First-principles data

methylated amorphous SiO2 with 2.8 Si-CH3/nm² and 1.4 OH/nm² (model of SiOCH), triisobutylaluminium adsorbed on a full inhibitor layer of (dimethylamino)trimethylsilane (bound by SiMe3(NMe2) + H* → SiC3H9* + C2H7N; 0.7 per nm²), simulation cell cross-section 1.45 nm²
functional: transition-state theory on optB88-vdW//r2SCAN+rVV10
remark: not checked against measurements; one patch of a glass that a learned potential made; the slab may have a lower form; with estimated vibrations
Arrhenius E_des for intact molecular desorption at 250 °C: 1.10 eV
log10 of the molecular desorption rate constant in s⁻¹ at 150 °C: 6.3
log10 of the molecular desorption rate constant in s⁻¹ at 250 °C: 8.9
log10 of the molecular desorption rate constant in s⁻¹ at 350 °C: 10.6

clean (110) surface of tungsten, Mo(CO)6 adsorbed on a full inhibitor layer of aniline (bound by aniline → C6H6N* + ½ H2; 2.7 per nm²), simulation cell cross-section 1.48 nm²
functional: transition-state theory on r2SCAN+rVV10
remark: not checked against measurements; with estimated vibrations
Arrhenius E_des for intact molecular desorption at 250 °C: 0.51 eV
log10 of the pre-exponential factor for molecular desorption in s⁻¹ at 250 °C: 16.4
log10 of the molecular desorption rate constant in s⁻¹ at 150 °C: 10.3
log10 of the molecular desorption rate constant in s⁻¹ at 250 °C: 11.5
log10 of the molecular desorption rate constant in s⁻¹ at 350 °C: 12.3

amorphous HfO2 with 6.7 OH per nm², Ge2H6 adsorbed, 1.19 nm² cell
functional: transition-state theory on optB88-vdW//r2SCAN+rVV10
remark: not checked against measurements; one patch of a glass that a learned potential made
Arrhenius E_des for intact molecular desorption at 250 °C: 0.58 eV
log10 of the molecular desorption rate constant in s⁻¹ at 150 °C: 8.5
log10 of the molecular desorption rate constant in s⁻¹ at 250 °C: 9.9
log10 of the molecular desorption rate constant in s⁻¹ at 350 °C: 10.7
log10 of the molecular desorption rate constant in s⁻¹ at 450 °C: 11.3

bare TiN(100), MoO2Cl2 adsorbed on a full inhibitor layer of pyrrole (bound by pyrrole → C4H4N* + ½ H2; 3.9 per nm²), less one molecule per cell,, 1.78 nm² cell
functional: transition-state theory on r2SCAN+rVV10
remark: not checked against measurements; with estimated vibrations
Arrhenius E_des for intact molecular desorption at 400 °C: 3.68 eV
log10 of the molecular desorption rate constant in s⁻¹ at 250 °C: -16.3
log10 of the molecular desorption rate constant in s⁻¹ at 400 °C: -8.4
log10 of the molecular desorption rate constant in s⁻¹ at 550 °C: -3.4

clean (111) surface of copper, HfCl4 adsorbed on a full inhibitor layer of 1-hexene (bound by BuCHCH2 → C6H11* + ½ H2; 2.7 per nm²), less one molecule per cell,, simulation cell cross-section 1.48 nm²
functional: transition-state theory on optB88-vdW//r2SCAN+rVV10
remark: not checked against measurements; the inhibitors move aside, over an unknown barrier; with estimated vibrations
Arrhenius E_des for intact molecular desorption at 250 °C: 1.27 eV
log10 of the molecular desorption rate constant in s⁻¹ at 150 °C: 1.7
log10 of the molecular desorption rate constant in s⁻¹ at 250 °C: 4.6
log10 of the molecular desorption rate constant in s⁻¹ at 350 °C: 6.6

hydroxylated hexagonal La2O3(0001), with 10.0 OH per nm², MoCl5 adsorbed on a full inhibitor layer of aniline (bound by aniline + OH* → C6H6N* + H2O; 3.3 per nm²), less one molecule per cell,, 1.20 nm² cell
functional: transition-state theory on HSE06-D3(BJ)//r2SCAN+rVV10
remark: not checked against measurements; the adsorbed precursor is ionized, so this holds only at about one per cell; the slab has a lower form; the surface has many forms, and lower ones may exist; with estimated vibrations
Arrhenius E_des for intact molecular desorption at 400 °C: 1.70 eV
log10 of the molecular desorption rate constant in s⁻¹ at 250 °C: 0.2
log10 of the molecular desorption rate constant in s⁻¹ at 400 °C: 3.8
log10 of the molecular desorption rate constant in s⁻¹ at 550 °C: 6.1

clean (0001) surface of ruthenium, H2O adsorbed on a full inhibitor layer of pivalic acid (bound by tBuCOOH → C5H9O2* + ½ H2; 3.8 per nm²), simulation cell cross-section 1.57 nm²
functional: transition-state theory on optB88-vdW//r2SCAN+rVV10
remark: r2SCAN+rVV10 missed its lab check on layers' densities and losses
Arrhenius E_des for intact molecular desorption at 250 °C: 0.84 eV
log10 of the molecular desorption rate constant in s⁻¹ at 150 °C: 6.7
log10 of the molecular desorption rate constant in s⁻¹ at 250 °C: 8.6
log10 of the molecular desorption rate constant in s⁻¹ at 350 °C: 9.9
log10 of the molecular desorption rate constant in s⁻¹ at 450 °C: 10.8

clean (111) surface of rhodium, tetrakis(dimethylamido)hafnium adsorbed on a full inhibitor layer of aniline (bound by aniline → C6H6N* + ½ H2; 3.0 per nm²), less one molecule per cell,, simulation cell cross-section 0.99 nm²
functional: transition-state theory on optB88-vdW//r2SCAN+rVV10
remark: not checked against measurements; its electronic state is in doubt; r2SCAN+rVV10's magnetism here may be an artefact; with estimated vibrations
Arrhenius E_des for intact molecular desorption at 250 °C: 1.54 eV
log10 of the molecular desorption rate constant in s⁻¹ at 150 °C: 5.4
log10 of the molecular desorption rate constant in s⁻¹ at 250 °C: 8.9
log10 of the molecular desorption rate constant in s⁻¹ at 350 °C: 11.3